{"formula": "Hf1 Mn6 Ta5 (010)", "sg": "Cmmm, #65", "case": "film 12.9 angstroms in thickness", "xc": "PBEsol", "calculated E_gap [eV]": 0.00}
{"formula": "Au2 Ba1 La1 Zn2", "sg": "P-3m1, #164", "case": "Ga dopant on a Zn site, 25% Ga doping", "xc": "PBEsol", "DOS within ~0.4 eV of EF [states/eV per atom]": 0.696}
{"formula": "Se2 Y3 (10-11)", "sg": "R-3c, #167", "case": "film 5.7 angstroms in thickness", "xc": "r²SCAN", "specific surface energy [J/m^2]": 0.80}
{"formula": "C4 Ti5 V3", "sg": "Cm, #8", "case": "neutral C monovacancy (site 3 of 4), simulation box of 36 atoms", "xc": "HSE06", "DOS within ~0.4 eV of EF [states/eV per atom]": 0.492}
{"formula": "tetragonal rutile vanadium dioxide", "case": "Si dopant on an O site, 25% Si doping", "xc": "r²SCAN", "DOS within ~0.4 eV of EF [states/eV per atom]": 0.414, "degree of spin polarisation around EF [%]": 45.84, "total spin moment ms of the cell [Bohr magnetons]": 2.043, "maximum atom-resolved spin moment [Bohr magnetons]": 1.404}
{"formula": "S1 Te1 Ti1", "sg": "R-3m, #166", "case": "freestanding sheet, 1L nanosheet", "xc": "MS-PBEl", "remark": "doubtful", "work function [eV]": 4.51}
{"formula": "Al1 Co3 Cu2 Ni6", "sg": "Immm, #71", "xc": "r²SCAN", "net magnetization [Bohr magnetons per atom]": 0.67}
{"formula": "O6 Se1 Sr2 Zn1", "sg": "Fm-3m, #225", "xc": "r²SCAN", "electron effective mass [m0]": 0.22}